First-principles data

a Ge vacancy near the interface of pseudomorphic Si on Si0.75Ge0.25(001), 2.1 Å into the Si0.75Ge0.25 from interface 1, at a site bonded to 4 Si / r2SCAN (remark: one site in one model; a nearby site is lower; a lower state of another sort isn't counted; the same calculation in HSE06 missed its lab check) / 0/-1 CTL relative to the Si$_{0.75}$Ge$_{0.25}$ VBM: 0.30 eV / -1/-2 CTL relative to the Si$_{0.75}$Ge$_{0.25}$ VBM: 0.43 eV
interstitial O near the interface of SiO2 on Si0.75Ge0.25(001) strained to Si, 0.1 Å into the Si0.75Ge0.25 from interface 1, bonded to 2 Si at charge 0, bonded to 2 Si at charge -2 / HISS (remark: one site in one model; one charge is only metastable; its rebonding leaves an atom further out short of a bond; the same calculation in HSE06 missed its lab check) / 0/-1 CTL relative to the Si$_{0.75}$Ge$_{0.25}$ VBM: 3.88 eV / 0/-2 CTL relative to the Si$_{0.75}$Ge$_{0.25}$ VBM: 2.51 eV